Calculated properties

crystal  symmetry  theory  remark  magnetization M [μB per atom]
ZrNb3Fe8  #156  DFT-r2SCAN  -  1.40
Zr3O2  #178  DFT-r2SCAN  -  0.00
Ge2SiO6  P42/mnm  DFT-HSE06  -  0.00
InNb3O6  #62  DFT-r2SCAN  -  0.00
SrY2NiO5  Cmcm  r2SCAN+U  the magnetic order is undecided  0.00
CuAuGeSe3  Cc  r2SCAN+rVV10  -  0.00
VPd2  #71  DFT-r2SCAN  -  0.00
Ag2CuF6  #10  DFT-r2SCAN  -  0.00